Within vdW-DF3-opt1, BaCaCu2Ga2 (P-3m1, trigonal) is found to have an electronic density of states near the Fermi level (within about 0.2 eV) of 0.816 states/eV per atom. Nb2GaAl3 (R-3m) was studied in DFT (LDA), where its electronic density of states near the Fermi level (within about 0.2 eV) equals 0.596 states/eV per atom. CGe6Sn (R3m, rhombohedral) was studied in DFT (r2SCAN), where its electronic density of states near the Fermi level (within about 0.2 eV) equals 0.042 states/eV per atom. BaNiCuSi (P63mc) was studied in revTPSS, where its electronic density of states near the Fermi level (within about 0.2 eV) equals 0.552 states/eV per atom. Ge2PdYZn (I-4m2, tetragonal) was studied in BEEF-vdW, where its electronic density of states near the Fermi level (within about 0.2 eV) equals 0.222 states/eV per atom. NbRu6Ti (P4/mmm, tetragonal) was studied in WC, where its electronic density of states near the Fermi level (within about 0.2 eV) equals 1.190 states/eV per atom. AuNi3 (Pm-3m) (on the lattice of AuCu3) was studied in DFT (LDA), where its electronic density of states near the Fermi level (within about 0.2 eV) equals 1.877 states/eV per atom, its Fermi-surface average of v_F equals 1.777 10⁵ m/s, its spin polarization near E_F equals -78.08 % and its maximum atom-resolved spin moment equals 0.506 Bohr magnetons. AuAsS (Cm) was studied in MS2 (remark: doubtful), where its electronic density of states near the Fermi level (within about 0.2 eV) equals 0.401 states/eV per atom.